Simulation summary

At the ωB97M(2)//PBE0-D3(BJ) level, the gas-phase reaction Ir(C5Me5)(chd) + H2 → IrH(chd) + C5Me5H (chd: 1,3-cyclohexadiene) (remark: not checked against measurements) shows a reaction enthalpy at 298 K of 292.2 kJ/mol.

According to PBE0-D3(BJ), the gas-phase reaction Ir(CH2CHCH2)(CO)3 → Ir(CO)3 + CH2CHCH2 (remark: not checked against measurements) has a reaction enthalpy at 298 K of 262.4 kJ/mol and a reaction entropy at 298 K and 1 bar of 196 J/(mol K).

At the optB88-vdW//PBE0-D3(BJ) level, the gas-phase reaction BH3 → BH + H2 (remark: not checked against measurements) shows a reaction enthalpy at 298 K of 352.3 kJ/mol.

According to ωB97M-V//PBE0-D3(BJ), the gas-phase reaction Sr(NEtMe)2 → Sr(NHMe)(NEtMe) + C2H4 (remark: not checked against measurements) has a reaction enthalpy at 298 K of 87.5 kJ/mol, a Gibbs energy of reaction at 298 K and 1 bar of 35 kJ/mol, a Gibbs energy of reaction at 500 K and 1 bar of -1 kJ/mol and a Gibbs energy of reaction at 700 K and 1 bar of -37 kJ/mol.

According to CCSD(T)//PBE0-D3(BJ), the gas-phase reaction Rh(Me-amd)(cod) + H2 → RhH(cod) + HMe-amd (Me-amd: N,N'-dimethylacetamidinato, cod: 1,5-cyclooctadiene) (remark: not checked against measurements) has a reaction enthalpy at 298 K of 152.8 kJ/mol.

According to PBE0-D3(BJ), the gas-phase reaction NbI5 + NH3 → NbI4(NH2) + HI (remark: not checked against measurements) has a reaction enthalpy at 298 K of 34.5 kJ/mol and a reaction entropy at 298 K and 1 bar of 7 J/(mol K).

According to CCSD(T)//ωB97X-D3(BJ), the gas-phase protolysis ScCl3 + H2O2 → Sc(OOH)Cl2 + HCl (remark: the same calculation in ωB97M-V missed its lab check on transition metals' reaction enthalpies) has a reaction enthalpy at 298 K of -20.9 kJ/mol.

According to PBE0-D3(BJ), the gas-phase reaction Al(CH3CH(CH2)CH3)2(dmap) → AlH(CH3CH(CH2)CH3)(dmap) + CH3C(CH2)CH3 (dmap: 1-dimethylamino-2-propoxide) (remark: the same calculation in ωB97M-V missed its lab check) has a reaction enthalpy at 298 K of 111.2 kJ/mol and a reaction entropy at 298 K and 1 bar of 186 J/(mol K).

At the PBE0-D3(BJ)//ωB97X-D3(BJ) level, the gas-phase reaction AlCl3 + N2H4 → Al(NH2NH)Cl2 + HCl shows a reaction enthalpy at 298 K of 42.1 kJ/mol.

At the ωB97M-V//ωB97X-D3(BJ) level, the homogeneous gas reaction NbBr5 + SiH3 → NbBr4 + SiH3Br (abstraction route) (remark: this method missed its lab check on transition metals' reaction enthalpies) shows a reaction enthalpy at 298 K of -206.4 kJ/mol, a Gibbs energy of reaction at 100 °C and 1 bar of -212.5 kJ/mol, a Gibbs energy of reaction at 200 °C and 1 bar of -213.6 kJ/mol, a Gibbs energy of reaction at 300 °C and 1 bar of -214.6 kJ/mol and a Gibbs energy of reaction at 400 °C and 1 bar of -215.5 kJ/mol.

At the r2SCAN-D4//PBE0-D3(BJ) level, the gas-phase reaction AlH2(SiH3) → AlH + SiH4 (remark: not checked against measurements) shows a reaction enthalpy at 298 K of 134.5 kJ/mol.

According to PW6B95-D3(BJ)//ωB97X-D3(BJ), the gas-phase silylation Co(tmeda)Cl2 + SiH4 → Co(tmeda)(SiH3)Cl + HCl (tmeda: tetramethylethylenediamine) (remark: not checked against measurements) has a reaction enthalpy at 298 K of 149.6 kJ/mol.

According to PBE0-D3(BJ), the gas-phase reaction BMe2(OtBu) → BMe2(OH) + Me2C=CH2 (remark: not checked against measurements) has a reaction enthalpy at 298 K of 53.2 kJ/mol and a reaction entropy at 298 K and 1 bar of 180 J/(mol K).

At the r2SCAN-D4//ωB97X-D3(BJ) level, the homogeneous gas reaction in which Pt(PF3)3 oxidatively adds Si2H6 to afford Pt(SiH3)2(PF3)3 (remark: the same calculation in ωB97M-V missed its lab check on transition metals' reaction enthalpies; the path may end in a higher isomer of the product) shows a reaction enthalpy at 298 K of -95.5 kJ/mol.

At the PBE0-D3(BJ) level, the gas-phase reaction ZnCl2 + HF → ZnFCl + HCl (remark: not checked against measurements) shows a reaction enthalpy at 298 K of 63.8 kJ/mol and a reaction entropy at 298 K and 1 bar of 9 J/(mol K).

According to optB88-vdW//PBE0-D3(BJ), the gas-phase reaction Al(N(CH3)2)(CH3)2 → AlH(CH3)2 + CH3NCH2 (remark: the same calculation in ωB97M-V missed its lab check) has a reaction enthalpy at 298 K of 178.1 kJ/mol.

At the ωB97M-V//ωB97X-D3(BJ) level, the gas-phase reaction SiH3N(CH3)2 + HI → SiH2IN(CH3)2 + H2 shows a reaction enthalpy at 298 K of -85.6 kJ/mol, a Gibbs energy of reaction at 100 °C and 1 bar of -73.2 kJ/mol, a Gibbs energy of reaction at 200 °C and 1 bar of -69.8 kJ/mol, a Gibbs energy of reaction at 300 °C and 1 bar of -66.5 kJ/mol and a Gibbs energy of reaction at 400 °C and 1 bar of -63.3 kJ/mol.

At the r2SCAN+rVV10//PBE0-D3(BJ) level, the gas-phase reaction Al(N(CH3)2)2(hfac) → Al(CH3NCH2)(hfac) + HN(CH3)2 (hfac: hexafluoroacetylacetonate) (remark: not checked against measurements) shows a reaction enthalpy at 298 K of 289.3 kJ/mol.

According to PBE0-D3(BJ)//ωB97X-D3(BJ), vapor-phase SiCl2 insertion into a bond of ScBr3 producing Sc(SiBrCl2)Br2 (remark: the same calculation in ωB97M-V missed its lab check on transition metals' reaction enthalpies; the bond is only partly broken in the product) has a reaction enthalpy at 298 K of -104.7 kJ/mol.

According to optB88-vdW//PBE0-D3(BJ), the gas-phase reaction SiI3N(CH3)2 → SiI3NCH3 + CH3 (remark: not checked against measurements; a structure keeps a stray imaginary mode) has a reaction enthalpy at 298 K of 333.2 kJ/mol.

At the r2SCAN-D4//PBE0-D3(BJ) level, the gas-phase reaction GaMe2(OiPr) → GaHMe2 + Me2CO (remark: not checked against measurements) shows a reaction enthalpy at 298 K of 119.8 kJ/mol.

According to PBE0-D3(BJ)//ωB97X-D3(BJ), the gas-phase ligand exchange Mo(CH2CHCH2)Cp(CO)2 + SiH2Cl2 → MoCpCl(CO)2 + SiH2ClCH2CHCH2 (remark: not checked against measurements) has a reaction enthalpy at 298 K of 109.7 kJ/mol.

According to ωB97M-V//ωB97X-D3(BJ), the gas-phase reaction SiCl(CH3)3 + Si(NH2)(OSiH3)3 → Si(CH3)3(NH2) + SiCl(OSiH3)3 (second reactant: a molecular model of an amino group on oxide; surface modeled: silicon oxynitride) (remark: not checked against measurements) has a reaction enthalpy at 298 K of 27.2 kJ/mol, a Gibbs energy of reaction at 100 °C and 1 bar of 20.6 kJ/mol, a Gibbs energy of reaction at 200 °C and 1 bar of 19.4 kJ/mol, a Gibbs energy of reaction at 300 °C and 1 bar of 18.2 kJ/mol and a Gibbs energy of reaction at 400 °C and 1 bar of 17.2 kJ/mol.

At the r2SCAN-D4//ωB97X-D3(BJ) level, the gas-phase reaction SiCl4 + HCOOH → SiCl3OCHO + HCl shows a reaction enthalpy at 298 K of 3.7 kJ/mol.

At the r2SCAN-D4//PBE0-D3(BJ) level, the gas-phase reaction LaCl3 + H2O → LaCl2(OH) + HCl (remark: not checked against measurements) shows a reaction enthalpy at 298 K of 42.3 kJ/mol.

At the PBE0-D3(BJ) level, the gas-phase reaction Nb(NEtMe)5 + H2O → Nb(NEtMe)4(OH) + HNEtMe (remark: not checked against measurements) shows a reaction enthalpy at 298 K of -47.5 kJ/mol and a reaction entropy at 298 K and 1 bar of 64 J/(mol K).

At the r2SCAN+rVV10//PBE0-D3(BJ) level, the gas-phase reaction AlH2(CH3) → AlH + CH4 (remark: not checked against measurements) shows a reaction enthalpy at 298 K of 130.7 kJ/mol.

At the r2SCAN-D4//PBE0-D3(BJ) level, the gas-phase reaction Ge(hfac)2 + H2O → Ge(OH)(hfac) + Hhfac (hfac: hexafluoroacetylacetonato) (remark: not checked against measurements) shows a reaction enthalpy at 298 K of 20.2 kJ/mol.

According to r2SCAN-D4//ωB97X-D3(BJ), the gas-phase reaction Hf(CH3O)3Cp + cyclo[CH2SiH2CH2SiH2] → Hf(CH2SiH2CH2SiH2OCH3)(CH3O)2Cp (second reactant: a molecular model of a carbosilane ring of two Si; surface modeled: a low-k organosilicate) (remark: not checked against measurements; the new group bends back onto the metal, which a surface may not allow; the bond is only partly broken in the product) has a reaction enthalpy at 298 K of -52.5 kJ/mol.

According to PBE0-D3(BJ)//ωB97X-D3(BJ), gas-phase protolytic ligand exchange between AlF3 and HN(CH3)2 forming Al(N(CH3)2)F2 and HF has a reaction enthalpy at 298 K of 74.0 kJ/mol.

At the rev-vdW-DF2//PBE0-D3(BJ) level, the gas-phase reaction CHF3 → CHF2 + F (remark: not checked against measurements) shows a reaction enthalpy at 298 K of 539.7 kJ/mol.

According to PBE0-D3(BJ), the gas-phase reaction Ir(EtCp)(CO)2 → Ir(CO)2 + EtCp (remark: not checked against measurements; spin-orbit coupling is treated only roughly) has a reaction enthalpy at 298 K of 389.8 kJ/mol and a reaction entropy at 298 K and 1 bar of 190 J/(mol K).